DFT results

crystal & space group & method & energy of formation [eV/atom] \\
\hline
Ba11GaSb9 & Iba2 & r2SCAN+rVV10 & -1.25 \\
RbAgCmTe3 & Cmcm & r2SCAN+rVV10 & -1.02 \\